Simulation summary

Pd6In3Hf2Ga (Cmmm) | r2SCAN | average distance from Ga to its 8 nearest neighbors 2.770 Å